DFT results

Task: estimate the r2SCAN+D4 result for CaMgIn4O8 (Pm).
Answer: mean clamped-ion dielectric constant 3.791 and isotropically averaged refractive index n(λ → ∞) 1.947

Task: estimate the GGA-PBEsol result for orthorhombic ordered Mo0.5W0.5O3 (Cmm2) (remark: doubtful).
Answer: mean clamped-ion dielectric constant 5.918 and isotropically averaged refractive index n(λ → ∞) 2.433

Task: estimate the r2SCAN+D3(BJ) result for rhombohedral SrMgNBr (R-3m).
Answer: mean clamped-ion dielectric constant 4.820, isotropically averaged refractive index n(λ → ∞) 2.196 and extraordinary minus ordinary refractive index -0.031

Q: What does HLE16 give for PbTa2O6 (P4/mmm) (+2.25% uniaxial strain along [001], other dimensions held)?
A: The mean clamped-ion dielectric constant is 5.942, the isotropically averaged refractive index n(λ → ∞) is 2.438 and the extraordinary minus ordinary refractive index is -0.043.

Q: What does GGA-PBEsol give for Ba6Bi3IBr2 (C2/m) (remark: doubtful)?
A: The mean clamped-ion dielectric constant is 8.110 and the isotropically averaged refractive index n(λ → ∞) is 2.848.

Task: estimate the r2SCAN meta-GGA result for monoclinic BaSr5S2Se4 (C2/m).
Answer: mean clamped-ion dielectric constant 4.585 and isotropically averaged refractive index n(λ → ∞) 2.141

Q: What does AK13 give for monoclinic Y4Te3SeS3 (C2)?
A: The mean clamped-ion dielectric constant is 6.721 and the isotropically averaged refractive index n(λ → ∞) is 2.593.

Task: estimate the r2SCAN meta-GGA result for cubic FrCsKLaI6 (F-43m).
Answer: mean clamped-ion dielectric constant 2.999, isotropically averaged refractive index n(λ → ∞) 1.732 and extraordinary minus ordinary refractive index 0.000

Q: What does r2SCAN meta-GGA give for monoclinic CsRbLiSb (P21/m)?
A: The mean clamped-ion dielectric constant is 5.552 and the isotropically averaged refractive index n(λ → ∞) is 2.356.

Task: estimate the GGA-PBEsol result for RbAlS2 (C2/c).
Answer: mean clamped-ion dielectric constant 3.559 and isotropically averaged refractive index n(λ → ∞) 1.887

Task: estimate the r2SCAN meta-GGA result for tetragonal Rb2Sc2F4BrCl3 (I4mm).
Answer: mean clamped-ion dielectric constant 2.616, isotropically averaged refractive index n(λ → ∞) 1.617 and extraordinary minus ordinary refractive index 0.140

Q: What does GGA-PBEsol give for monoclinic LuTaS4 (P2/c) (remark: doubtful)?
A: The mean clamped-ion dielectric constant is 11.33 and the isotropically averaged refractive index n(λ → ∞) is 3.366.